Calculated properties

a vacancy of S in free-standing monolayer PdS2 (pentagonal) was studied in r²SCAN+rVV10 (remark: such values missed their lab check), where its (0/+1) charge transition level above the VBM equals -0.36 eV, its (0/+1) charge transition level below the CBM equals 1.79 eV, its absolute (+1/0) transition level (vacuum level = 0) equals -6.11 eV, its (−1/0) charge transition level above the VBM equals 1.60 eV, its (−1/0) charge transition level below the CBM equals -0.16 eV and its absolute (0/-1) transition level (vacuum level = 0) equals -4.16 eV.
Nb on Mo's site beside N on S's site in free-standing monolayer 2H-MoS2 was studied in rev-vdW-DF2 (remark: such values missed their lab check), where its (−1/0) charge transition level above the VBM equals 0.89 eV, its (−1/0) charge transition level below the CBM equals 0.84 eV, its absolute (0/-1) transition level (vacuum level = 0) equals -5.27 eV, its (−2/−1) charge transition level above the VBM equals 1.89 eV, its (−2/−1) charge transition level below the CBM equals -0.16 eV and its absolute (-1/-2) transition level (vacuum level = 0) equals -4.27 eV.
Y on Zr's site in HfZrO4 in Cmmm was studied in r²SCAN with HSE06 band edges + a polaron self-interaction correction (remark: less sure for a partly filled d or f shell; the host's gap may be too narrow; this method missed its lab check), where its (−1/0) charge transition level above the VBM equals 0.55 eV and its (−1/0) charge transition level below the CBM equals 4.75 eV.
Within r2SCAN, an additional nickel atom in the amorphous Al2O3 matrix (most stable site in each amorphous cell, cell-averaged) (remark: not checked against measurements; a learned potential made the glass; charge or spin leaves the guest in some cells; an electronic state is unsure; inside a band) is found to have a (+2/+3) charge transition level above the VBM of -0.37 eV.
Within HSE06 on r²SCAN geometries, an extra In atom in organosilicate glass (SiCOH) with one methyl group to each Si (mean over cells' lowest sites) (remark: not checked against measurements; the glass is a bond-switching model; inside a band) is found to have a (+1/+2) charge transition level above the VBM of -0.15 eV.
Within HSE06, substitutional H on the O site in α-NbO2 in I41/a, No. 88 (16f Wyckoff site, 3 Nb neighbours, mean distance 2.04 Å) (remark: may be too shallow; a charge may not be stable; this method missed its lab check) is found to have a (0/+1) charge transition level above the VBM of 1.13 eV, a (0/+1) charge transition level below the CBM of 0.38 eV, a (−1/0) charge transition level above the VBM of 1.33 eV and a (−1/0) charge transition level below the CBM of 0.18 eV.
Within G0W0@r²SCAN + r²SCAN relaxation energies, substitutional F on the O site in Cu2O in Pn-3m, No. 224 (remark: spin-orbit coupling matters here, and is left out; may be too deep; the carriers probably lie mostly on the host's atoms; not converged with the cell's size; not checked against measurements) is found to have a (−1/0) charge transition level above the VBM of 0.64 eV.
a vacancy of Se beside a vacancy of Se across the layer in free-standing monolayer 2H-MoSe2 was studied in r²SCAN+rVV10+SOC (remark: such values missed their lab check), where its (−1/0) charge transition level above the VBM equals 1.21 eV, its (−1/0) charge transition level below the CBM equals 0.25 eV and its absolute (0/-1) transition level (vacuum level = 0) equals -4.27 eV.